First-principles data

DFT-r2SCAN gives LaRh6In5 (Cmmm) an electrons per atom (filled shells, In 5s) of 1.0, a band centre from the Fermi level (filled shells, In 5s) of -6.68 eV, an electrons per atom (filled shells, In 5p) of 2.0 and a band centre from the Fermi level (filled shells, In 5p) of -3.83 eV.
DFT-r2SCAN gives Mg3Pt2 (C2/m) a computed band gap of 0.00 eV.